Calculated properties

Formula  Symmetry  Functional  Remark  Heat of formation [eV/atom]  experiment
Rb4Pd2SeS3  #8  r2SCAN+D3(BJ)  doubtful: it includes the strain energy of another functional's geometry  -1.10  -
As2S2Se  #166  PET-OMat-S+D3(BJ) (machine-learned potential)  -  -0.13  -
Ba4CaSe5  #166  r2SCAN+SOC  doubtful: it includes the strain energy of another functional's geometry  -2.35  -
PbSnTe2  #166  r2SCAN meta-GGA  -  -0.38  -
NbZnPt2  P4/mmm  DFT-LDA  -  -0.37  -
Mg2In2BrCl5  #139  GAM  -  -1.31  -
Ca2HfSe4  #139  HSE06 hybrid DFT  -  -1.61  -
HgZn3SeTe3  #25  HSE06 hybrid DFT  -  -0.57  -
BiSb3Se6  #31  HSE06+D3(BJ)  -  -0.31  -
Sc6Se3Te2O  #12  r2SCAN meta-GGA  -  -1.74  -
bismuth selenide iodide (BiSeI)  #186  optB86b-vdW  -  -0.60  BiSeI (Pnma): formation enthalpy -27.2 kcal/mol, or -0.393 eV/atom (vapour pressure measurement)
AuZnIn  F-43m  PET-OMAD-S (machine-learned potential)  -  -0.16  -
BaPt2Au4  #139  HSE06 hybrid DFT  -  -0.35  -
AlPbP  R3m  optB88-vdW  doubtful: it includes the strain energy of another functional's geometry  -0.28  -
YZnCuSi2  #119  PET-OMAD-S (machine-learned potential)  -  -0.54  -
MgTiAuAg  F-43m  r2SCAN+SOC  -  -0.31  -
Sc2TaC2  #15  OFR2  -  -0.75  -
BaSiP2O8  #12  r2SCAN+D4  -  -2.87  -
MnCo5Pt2  #139  SevenNet-l3i5 (machine-learned potential)  -  -0.07  -
GeSn3O4  #38  r2SCAN meta-GGA  doubtful: it includes the strain energy of another functional's geometry  -1.35  -
Ga2Al2As3Sb  #35  MACE-MPA-0 (machine-learned potential)  -  -0.33  -
Hf3ZrV4Ge4  #107  vdW-DF2  -  -0.42  -
Ni5ZnSe  #123  HSE06 hybrid DFT  -  -0.15  -
Sr2CaRuS6  #87  r2SCAN meta-GGA  -  -1.42  -